cubic CoSi in P213, no. 198, S trapped at a vacancy of Si, sulfur with 7 Co and 6 Si in its coordination shell by DFT-r2SCAN → vibrational energy ħω of S in the fixed host (lowest of three modes) 35 meV, vibrational energy ħω of S in the fixed host (middle of three modes) 35 meV, vibrational energy ħω of S in the fixed host (highest of three modes) 42 meV